missing O atom near the interface of a SiO2 film on Si(111) (3.3 Å deep in the a-SiO2 layer measured from interface 1, bonded to 2 Si) was studied in r2SCAN meta-GGA (remark: one site in one model; shallow levels aren't counted), where its stable charge across the gap of Si equals 0.00 e.